Computed values

- Ti2CN (P-3m1, trigonal): DFT-PBE volume 9.9 Å3/atom
- NbMo (Cmmm, orthorhombic), (1 0 0) facet, 9.7 Å thick layer: DFT-PBE WF 3.72 eV
- Pt2Ni2Pd (Cm, monoclinic): DFT (LDA) calculated band gap 0.00 eV
- TaVN2 (Imm2, orthorhombic), (1 0 0) facet, 8.5 Å thick layer: DFT-PBE density of states N(E) averaged over approximately E_F ± 0.2 eV 0.681 states/eV per atom
- TiVO4 (I-4m2, tetragonal), (1 0 0) facet, 3.8 Å thick layer: DFT-r2SCAN net spin moment 0.17 μB/atom
- HfTiGeSi3 (C2, monoclinic): DFT-PBEsol smallest interatomic separation 2.575 angstrom
- K2BrCl (P4/mmm): revPBE (remark: doubtful: it includes the strain energy of another functional's geometry) mixing energy relative to KCl and KBr in the Pm-3m structure 6.707 meV per atom
- CuAl2-type CrSb2 (I4/mcm), neutral Sb vacancy, 24-atom cell: AM05 density of states N(E) averaged over approximately E_F ± 0.4 eV 0.734 states/eV per atom, spin polarisation of the electronic states near the Fermi level 14.31 %, net magnetic moment of the simulation cell (spin only) 16.6 Bohr magnetons, largest on-site spin moment 2.413 Bohr magnetons
- Mn2IrCoGe2 (P-6m2), (11-20) surface, 6.2 Å film: SevenNet-l3i5 (machine-learned potential) surface energy 1.45 J m-2
- marcasite iron ditelluride (Pnnm, orthorhombic), (1 1 0) facet, 11.9 Å thick layer: DFT-PBE (remark: doubtful) WF 4.74 eV
- HfNbCN (P-6m2, hexagonal), N_i (q = 0), 32-atom supercell, elemental reference states: PET-OMat-S (machine-learned potential) E_f 2.73 eV
- C16 Zr2Ni (I4/mcm), (101) surface, 6.1 Å film: DFT-r2SCAN density of states N(E) averaged over approximately E_F ± 0.2 eV 1.107 states/eV per atom